[HSE06+D3] CCl2F2 [Fdd2, #43], 3 GPa (remark: doubtful): electron band mass = 2.20 m₀
[GGA-PBEsol] Cd2TaN3 [C2/m, #12], uniaxial strain ε = +0.8% along [100] (remark: doubtful): electron band mass = 0.67 m₀
[GGA-PBEsol] SbPTe2S4 [P1, #1], in the unit cell of AsPTe2S4: electron band mass = 0.33 m₀
[HSE] Lu3Cu3SeS5 [P31m, #157], sheared by +3% between the [1-100] and [11-20] axes (remark: doubtful: the k-points may have missed a band edge, or a crossing of bands): electron band mass = 0.72 m₀
[LDA] GeIBr2 [C2/m, #12], 1 GPa: electron band mass = 0.93 m₀
[rSCAN] NbAsO5 [P4/nmm, #129]: electron band mass = 1.43 m₀
[r²SCAN] BaTiTe3 [P3m1, #156]: electron band mass = 0.78 m₀
[r2SCAN+D3(BJ)] C12H12N2S2 [P-1, #2]: electron band mass = 1.29 m₀
[rVV10] C10H6Se2 [P-1, #2], 1 GPa: electron band mass = 1.20 m₀
[r2SCAN+rVV10+SOC] ordered GeS0.25Se0.5Te0.25 [R3m, #160] (remark: doubtful: the gap is so narrow that the bands may be inverted): electron band mass = 0.28 m₀
[r2SCAN+D4] C26H16O2 [P21/c, #14], 1.5 GPa: electron band mass = 1.15 m₀
[r2SCAN+rVV10] C2H6N4Se2 [P21/c, #14] (remark: doubtful): electron band mass = 3.79 m₀
[GGA-PBEsol] ordered Mg0.25Hg0.5Zn0.25Te [Pmm2, #25], uniaxial strain ε = -3% along [001]: electron band mass = 0.04 m₀
[AM05] Hf3Si3N8 [R3], +4.5% biaxial strain in the (0001) plane: electron band mass = 1.77 m₀
[r²SCAN] AgAlSiS4 [C2, #5] (remark: doubtful: two programs disagree under PBEsol): electron band mass = 1.34 m₀
[HSE] Pb2Sn2HgS5 [Cm, #8]: electron band mass = 0.32 m₀